4H-carborundum, magnesium dopant on a silicon site, 4H polytype, charge -2, C3v symmetry, local vibrational mode: the 4th highest of 4, mostly of atoms other than the defect's Mg, in a phonon gap | DFT-r2SCAN (remark: its lab check passed, but had no case like this) | change in harmonic vibrational wavenumber when magnesium-26 replaces magnesium-24 in the defect center -1.7 cm-1 | change in harmonic vibrational frequency when carbon-13 replaces one carbon-12 atom 2.09 Å from the defect's magnesium -12.5 cm-1
α-cristobalite SiO2(101) with 4.9 single silanols per nm², C atom (in C6H20HfLaN3O2; bonded to 3 H, N and La) of the adsorbed product of the step La-O-H* + Hf(NMe2)4 → La-O-Hf(NMe2)3* + HNMe2 (earlier: LaCp3 binds at O-H and loses Cp as CpH, then H2O replaces the grafted group's Cp with OH, releasing CpH (twice)), coverage 0.61 per nm² | r2SCAN on r2SCAN+rVV10 geometries (remark: the product may have lower forms) | initial-state Bader charge of C (no core hole) 0.31 e
adsorbed CCHCCHC on Rh(111) | rev-vdW-DF2 | shortest interfacial C–Rh bond, adsorbate C to surface Rh 1.94 angstrom | length of the longest C-C bond within the adsorbed species 1.47 angstrom | C-H bond length of the adsorbed species 1.10 angstrom
β-Si3N4(0001) with a mixed termination of 6.0 NH2 nm⁻² and 6.0 NH nm⁻², etch step (*N)2TiF2 + H2O(g) → (*N)TiF2(OH) + *NH (H2O breaking the Ti-N back bond; once the site has reacted with 1 HF; Ti in place of the reacting Si atom; the site also has a dative bond to *NH2), cell area 1.50 nm² | r2SCAN+rVV10 | final-state length of the newly formed Ti–O bond 2.00 angstrom | final-state length of the newly formed N–H bond 1.03 angstrom
H-terminated Si(001)-(2×1) under −3.0% biaxial strain, reaction H* + H* → H2(g) (recombinative desorption) at the two atoms of one dimer (Si-H and Si-H), 2.22 nm² supercell | ωB97M-V//r2SCAN+rVV10 with a CCSD(T) cluster correction (remark: not checked against measurements) | reaction energy to the separated products 2.27 eV | surface reaction energy excluding product desorption 2.20 eV | desorption energy of the volatile product 0.07 eV
Ca/Zr co-substituted wurtzite AlN with cation-site fractions of 12.5% Ca and 12.5% Zr, fully relaxed Al36Ca6Zr6N48 supercell, one special quasi-random structure | DFT (LDA) (remark: not checked against measurements) | lattice parameter a 3.244 angstrom | c 5.023 angstrom
orthorhombic SrAu3In3 intermetallic (Pmmn, No. 59), r2SCAN-relaxed structure, a < b < c | DFT-HSE06 | (ρ₀λ)_a, constant mean free path 14.1 ×10⁻¹⁶ Ω m² | ρλ along the b axis at constant λ 18.5 ×10⁻¹⁶ Ω m² | ρ₀λ product along c (constant mean free path approximation) 24.6 ×10⁻¹⁶ Ω m² | resistivity-mean free path product ρλ in the constant-λ approximation (from the orientationally averaged conductivity) 18.1 ×10⁻¹⁶ Ω m²
bare Ru(0001) surface, reaction [C5HF6O2]* + HfCl4 → Cl* + [C5HF6O2]HfCl3* at a full inhibitor layer of hexafluoroacetylacetone (enol) (bound by Hhfac → C5HO2F6* + ½ H2; 2.5 per nm²), surface cell area 1.57 nm² | rev-vdW-DF2//r2SCAN+rVV10 (remark: not checked against measurements; from a constrained structure, not a true saddle; the top may be a constrained point on the way into the layer) | ETS relative to the separated reactants 0.57 eV
amorphous indium-zinc oxide (5:1 In:Zn), O atom (of those within 4 Å) whose 1s level changes most at an O vacancy (charge +2) | HSE06 ΔSCF on r2SCAN geometries (remark: not checked against measurements; a learned potential made the glass; some sites aren't minima in HSE06; some sites include a lasting rearrangement of the glass) | 1σ spread of the O 1s core-level binding-energy shift over 8 sites 0.33 eV
a-InGaZnO4 (cooling rate 3 K/ps), O atom (neighbours In at 2.07 Å (which has 6 O), In at 2.10 Å (5 O), In at 2.18 Å (5 O)), non-defective cell, melt-quench realization 2, spectrum broadened by 1 eV, photon energies calibrated using the experimental ZnO peak | LAK with a full core hole on r2SCAN geometries (remark: not checked against measurements; a learned potential made the glass) | O K-edge XAS peak cross-section (1st of 2 peaks) 1.07 Mb | cross section at the 2nd of 2 maxima in the O K-edge NEXAFS 0.81 Mb
amorphous In-Ga-Zn oxide (In:Ga:Zn = 2:1:3), Zn atom (bonded to 4 O and 1 H; to 4 O without the defect; 1.99 Å from the defect) at interstitial H (charge -1; as H on metal; nearest metals Ga at 1.7 Å, Zn at 2.0 Å, Zn at 2.4 Å, Zn at 2.8 Å and Zn at 3.2 Å) | HSE06 on r2SCAN geometries (remark: such values missed their lab check; a learned potential made the glass; usually not the lowest form at this charge) | ⁶⁷Zn C_Q 18.8 MHz
the aqueous oxidation of the Ge-H bond of GeH(GeH3)2-H (a cluster model of germanium) by H2O2, 4 further explicit waters, etchant at 1 mol/L, one-step oxidation | ωB97M-V/SMD//B3LYP-D4 (remark: this method missed its lab check) | ΔG of the reactant complex vs. separated reactants (25 °C) 26.7 kJ mol⁻¹ | Gibbs free energy change from the separated reactants to the product complex at 25 °C -336.5 kJ mol⁻¹
hydroxylated monoclinic ZrO2(-111), with 4.5 bridging OH per nm², reaction [C4H10O3P]H* + Hf(NMe2)4 → [C4H10O3P]Hf(NMe2)3* + HNMe2 (Hf(NMe2)4 = tetrakis(dimethylamido)hafnium) at a full inhibitor layer of butylphosphonic acid (bound by BuPO3H2 + OH* → PC4H10O3* + H2O; 4.5 per nm²), 1.33 nm² cell, gas at 10 Pa | transition-state theory on optB88-vdW//r2SCAN+rVV10 (remark: not checked against measurements; a product has no bond to the surface, and might desorb; an unconfirmed saddle; other bonds change too; the reference layer relaxed to a lower form; the separated products may be too high; with estimated vibrations) | log10(r_net / s⁻¹) per site at 150 °C, competing reactions neglected 0.1 | log10(r_net / s⁻¹) per site at 250 °C, competing reactions neglected -0.9 | log10(r_net / s⁻¹) per site at 350 °C, competing reactions neglected -1.6
splitting of surface-bound ZnBr into adsorbed zinc and bromine atoms on Mo(110) | r2SCAN+rVV10//rev-vdW-DF2 (remark: this method puts whole depositions too far uphill) | surface reaction energy ΔE, each adsorbate in its own cell -0.64 eV
wurtzite gallium mononitride, germanium dopant on a gallium site, lowest-energy structure taken separately for each charge | DFT-HSE06 (remark: not checked against measurements) | lowest eigenvalue of the elastic dipole tensor in charge state +1, with the Fermi level at the VBM (positive for lattice expansion) -2.6 eV | intermediate principal value of the elastic dipole tensor (positive = expansive) for charge state +1, Fermi level at the VBM -0.2 eV | largest principal elastic dipole component, q = +1, Fermi level referenced to and set at the VBM (positive sign for lattice dilation) -0.2 eV
gaseous Si(NMe2)(OMe), name: (dimethylamido)(methoxo)silicon | CCSD(T)//ωB97X-D3(BJ) (remark: not checked against measurements) | vertical ionization energy 8.63 eV | adiabatic ionization energy 8.08 eV
gas-phase reaction GeMe3(SH) → GeMe3 + SH | a collision-limit estimate on CCSD(T)//PBE0-D3(BJ) (remark: not checked against measurements) | log₁₀ of the upper-bound high-pressure-limit rate coefficient in s⁻¹ at 200 °C -21.0 | log₁₀ of the upper-bound high-pressure-limit rate coefficient in s⁻¹ at 300 °C -14.4 | log₁₀ of the upper-bound high-pressure-limit rate coefficient in s⁻¹ at 400 °C -9.7
the gas-phase reaction TaF5 + SiH4 → TaHF4 + SiH3F | transition-state theory on CCSD(T)//PBE0-D3(BJ) (remark: not checked against measurements) | log10(k_obs/s⁻¹) under pseudo-first-order conditions, 100 Pa co-reactant, 200 °C -5.2 | log10(k_obs/s⁻¹) under pseudo-first-order conditions, 100 Pa co-reactant, 300 °C -3.7 | log10(k_obs/s⁻¹) under pseudo-first-order conditions, 100 Pa co-reactant, 400 °C -2.7
aqueous complex-formation reaction Cu(H2O)4⁺ + C6H12NO4⁻ = Cu(C6H12NO4)(H2O)⁰ + 3 H2O, ligand, in any protonation state: bicinate | ωB97M-V/C-PCM//B3LYP-D4 with no outer waters (remark: the same calculation in ωB97M-V/SMD missed its lab check) | log K for binding at 25 °C 11.1
aqueous cleavage of the Al-O bond of Al(OH)2(H2O)-OSi(OH)3 (a cluster model of a silicate of Al) by acid hydrolysis with H3O⁺, reactants plus 3 explicit H2O, etchant conc. 1 M, hydrolysis route | DLPNO-CCSD(T)/CBS//B3LYP-D4 plus ωB97M-V/SMD solvation (remark: this method missed its lab check; includes the metal's uptake of water; the metal may hold too few waters; forms with a further bridge, which can be much lower, were left out) | ΔG of the reactant complex vs. separated reactants (25 °C) -14.0 kJ mol⁻¹ | free energy change from the separate reactants to the Al-O bond-breaking transition state at 25 °C 27.5 kJ mol⁻¹ | Gibbs free energy change from the separated reactants to the product complex at 25 °C 11.4 kJ mol⁻¹
atomic B on the Al/Ni-terminated NiAl(110) surface, 1.4 B atoms/nm², most stable site | BEEF-vdW on rescaled rev-vdW-DF2 geometries (remark: the same calculation in rev-vdW-DF2 missed its lab check on pure metals) | adsorption energy of B relative to gas-phase BH3 − 3/2 H2 (negative = exothermic) -0.07 eV
GaAs:Mg (F-43m, N_Mg = 3.4×10²⁰ cm⁻³, 1.56% of Ga sites), periodic neutral impurities, r2SCAN lattice of the undoped host, spin-orbit coupling neglected | TASK on r2SCAN geometries (remark: the same calculation in HSE06 missed its lab check) | upward shift of the absorption onset energy 0.278 eV | m*h,opt 0.401 mₑ | bare plasma energy 1.09 eV
slab of orthorhombic Hf0.5Zr0.5O2 between the (001) faces of two tungsten electrodes, W atom (bonded to 13 W at 2.66 to 3.27 Å and 1 Zr at 3.58 Å; 1.5 Å into the electrode from the electrode's outer plane that the polarization points away from) in a stack | LAK ΔSCF on r2SCAN geometries (remark: atoms' shifts narrowly missed their lab check; one small model of the interface) | W 4f7/2 core-level binding energy referenced to EF and calibrated against one experimental peak 31.07 eV | shift in W 4f binding energy from its average over the electrode's interior tungsten atoms 0.06 eV
cubic aluminium (Fm-3m, No. 225), glide on (111) with slip vector 1/6[11-2], biaxially compressed by 2% in the plane | RPBE on r2SCAN geometries (remark: not checked against measurements) | γus (normal relaxation only) 152 mJ/m² | generalised stacking fault energy at complete slip, with relaxation restricted to the normal direction 117 mJ/m²